Computed values

compound, symmetry, case, theory, typical distance from Ta to the nearest Ta [Å], typical distance from Ta to the nearest Ir [Å], typical distance from Ir to the nearest Ir [Å]
Ir, Fm-3m, "randomly placed Ta atoms on Ir sites, 2.9 per 100 lattice sites", DFT (PBEsol), 4.52, 2.69, 2.69